compound  symmetry  method  static dielectric constant
Mg2Zn4GeO8  No. 139  GGA-PBEsol  14.1